Computed values

1L-MoS₂ after adsorption of 8.6 F/nm², 1.40 nm² surface cell | r2SCAN+rVV10 (remark: a rebuilt layer, which a real surface needn't reach) | average F-Mo distance for added F with 2 bonded Mo neighbors: 2.085 Å